[HSEsol] PbAl2O4 (#11): calculated smallest direct gap = 3.890 eV